crystal	case	theory	remark	result
Si0.5Ge0.5(100)(2×1) at 1 ML H coverage (one H on each dimer atom)	reaction Si-H* + BuSH → Si-SBu* + H2 (BuSH = butanethiol), 1.22 nm² surface unit cell, gas-phase pressure of 10 Pa	transition-state theory on rev-vdW-DF2//r2SCAN+rVV10	this method missed its lab check on sticking probabilities; one random arrangement of the alloy	log10 of the net rate per site in s⁻¹, ignoring competing reactions (150 °C) -13.3; log10 of the net rate per site in s⁻¹, ignoring competing reactions (250 °C) -10.9; log10 of the net rate per site in s⁻¹, ignoring competing reactions (350 °C) -9.2; log10 of the net rate per site in s⁻¹, ignoring competing reactions (450 °C) -8.0
amorphous Si3N4 with 4.3 NH2 and 4.3 NH per nm²	reaction [C5H7O2]* + MoOF4 → F* + [C5H7O2]MoOF3 at a full inhibitor layer of acetylacetone (enol) (bound by Hacac + NH2* → C5H7O2* + NH3; 3.4 per nm²), 1.16 nm² cell, gas at 10 Pa	transition-state theory on HSE06-D3(BJ)//r2SCAN+rVV10	not checked against measurements; its edge-sharing tetrahedra may be unusually reactive; one patch of a glass that a learned potential made; the slab has a lower form; with estimated vibrations	log10 of the net rate per site in s⁻¹, ignoring competing reactions (250 °C) -21.3; log10 of the net rate per site in s⁻¹, ignoring competing reactions (400 °C) -16.3; log10 of the net rate per site in s⁻¹, ignoring competing reactions (550 °C) -13.0
a-SiO2 (4.1 OH/nm²)	reaction [C2H3O2]* + HfCp(OMe)3 → OMe* + [C2H3O2]Hf(C5H5)(OMe)2 (HfCp(OMe)3 = (cyclopentadienyl)trimethoxohafnium) at a full inhibitor layer of acetic acid (bound by AcOH + OH* → C2H3O2* + H2O; 3.4 per nm²), less one molecule per cell,, 1.45 nm² surface unit cell, gas-phase pressure of 10 Pa	transition-state theory on HSE06-D3(BJ)//r2SCAN+rVV10	not checked against measurements; one patch of a glass that a learned potential made; the slab has a lower form; with estimated vibrations	log10 of the net rate per site in s⁻¹, ignoring competing reactions (150 °C) -6.2; log10 of the net rate per site in s⁻¹, ignoring competing reactions (250 °C) -5.9; log10 of the net rate per site in s⁻¹, ignoring competing reactions (350 °C) -5.8
bare Mo(110)	reaction MoOF4 → MoOF3* + F* at a full inhibitor layer of butanethiol (bound by BuSH → C4H9S* + ½ H2; 5.9 per nm²), less one molecule per cell,, 1.54 nm² cell, gas at 10 Pa	transition-state theory on r2SCAN+rVV10	not checked against measurements; from a constrained structure, not a true saddle; the adsorbed precursor is ionized, so this holds only at about one per cell; the inhibitors move aside, over an unknown barrier; the top may be a constrained point on the way into the layer; with estimated vibrations	log10 of the net rate per site in s⁻¹, ignoring competing reactions (250 °C) 4.2; log10 of the net rate per site in s⁻¹, ignoring competing reactions (400 °C) 4.2; log10 of the net rate per site in s⁻¹, ignoring competing reactions (550 °C) 3.9